Al2SSe2 (space group P-3m1) was studied in HSE12, where its theoretical direct band gap equals 2.393 eV. InAl3AsPSb2 (space group I212121) was studied in evGW0@r2SCAN, where its theoretical direct band gap equals 1.735 eV. Within r²SCAN, KLaS2 (potassium lanthanum sulfide) (space group R-3m) is found to have a theoretical direct band gap of 3.258 eV. C4H12Al2B12Cl12 (space group P21/c) (at 3 gigapascals) was studied in LDA, where its theoretical direct band gap equals 3.041 eV. Within HSE06, Ba2LaTaO6 (space group R-3) ((11-20) in-plane biaxial strain of -1.5%, no out-of-plane cell relaxation) (remark: doubtful: the cells may differ in a second way, such as a distortion that only some of them made, so their differences needn't come from the stated change) is found to have a theoretical direct band gap of 5.296 eV, a direction-averaged hole mass mh (harmonic mean) of 1.445 m_0, a ΔE vs. the undeformed cell of 7.036 meV/atom and a mean biaxial stress (tension positive) of -4.423 GPa. As2S2Se (space group R-3m) (-0.75% equibiaxial strain in (0001)) was studied in r2SCAN+D3(BJ), where its theoretical direct band gap equals 1.054 eV. When unstrained AgGaS2 (chalcopyrite, I-42d) is measured, the band gap is 2.55 eV. Within GGA-PBEsol, chalcopyrite AgGaS2 (space group I-42d) (+1.6% biaxial strain in the (110) plane, other dimensions held) is found to have a theoretical direct band gap of 0.854 eV. scheelite-type calcium selenate was studied in LDA, where its theoretical direct band gap equals 2.755 eV.